HISS run on YScN2 [I41/amd], (001) surface, 11.6 Å film finished: computed band gap = 1.64 eV
r2SCAN-L run on tetragonal Hf2Ti2BiSb [I4mm], cadmium substituting for antimony (Cd_{Sb}), 1 out of 5 (remark: doubtful: it includes the strain energy of another functional's geometry) finished: substitution energy E_sub = 1.93 eV
MACE-MPA-0 (machine-learned potential) run on fergusonite LuTaO4 [C2/c], indium substituting for lutetium (In_{Lu}), 1 out of 4 finished: substitution energy E_sub = 6.17 eV
r2SCAN+D3(BJ) run on orthorhombic GeAs2 [Pbam], ultrathin sheet, 2-layer stack finished: hole effective mass (harmonic mean over directions) = 0.797 m₀
hybrid DFT (HSE06) run on CaNi2Zn3 [P6/mmm] (remark: doubtful) finished: DOS near E_F (about ±0.4 eV) = 0.357 states/eV per atom
mBEEF run on tetragonal BaZn2AsSb [P4/nmm], (100)-oriented surface, 4.8 Å thick finished: DOS near E_F (about ±0.2 eV) = 0.333 states/eV per atom
DFT (PBEsol) run on orthorhombic TaMn3Cr2 [Cmmm] finished: mass per unit volume = 10.49 g cm⁻³, mean nearest-neighbour distance = 2.409 Å, a-axis length = 4.056 Å, b = 12.13 Å, c-axis length = 2.895 Å, average nearest-neighbor distance around Cr (CN = 8) = 2.472 Å
vdW-DF-cx run on cubic NbCoCuIn [F-43m] (remark: doubtful: it includes the strain energy of another functional's geometry) finished: ΔE_f = -0.05 eV/atom
hybrid DFT (HSE06) run on Y6MgZn3Ga2 [Cm] finished: V/N = 23.6 A^3/atom
DFT-LDA run on SrTa2O6 [P-31m], (11-20) surface, 10.6 Å film finished: electron affinity χ = 3.72 eV
DFT (PBEsol) run on tetragonal KTlCl2 [P4/mmm], neutral vacant thallium site (Va_{Tl}), 32-atom supercell, referenced to the pure elements finished: formation energy E_f = 1.86 eV
hybrid DFT (HSE06) run on CuGeO3, chromium substituting for copper (Cr_{Cu}) in a sheet, 1 out of 6 (remark: doubtful) finished: computed largest energy gap near the Fermi level = 1.483 eV